At the HSE06-D3(BJ)//r2SCAN+rVV10 level, the reaction O-H* + SiH3(NSi2H6) → O-SiH3* + disilazane (first ligand exchange) on monoclinic HfO2(-111) ALD starting surface with 2.3 terminal hydroxyls and 2.3 bridging hydroxyls (OH) per nm² (1.31 nm² cell) (remark: r2SCAN+rVV10 missed its lab check on barriers; other bonds change too) shows a transition-state energy (relative to the separated reactants) of -0.89 eV, a reverse barrier (from the adsorbed products) of 0.30 eV and an overall barrier (largest rise from any state to a later one, desorption included) of 0.64 eV. According to HSE06-D3(BJ)//r2SCAN+rVV10 with a ωB97M-V cluster correction, the etch step (*Si)2SiCl2 + Cl(g) → (*Si)SiCl3 + *Si• (Cl• breaking the Si-Si back bond; once the site has reacted with 1 Cl2) on silicon (100)-(2×1) with a single chlorine on each dimer atom (1.18 nm² cell) (remark: not checked against measurements; includes the strain of a crowded layer; the path was followed in a higher electronic state; without the halogen atom's spin-orbit coupling) has a reaction energy (from the separated reactants to the product) of -2.58 eV.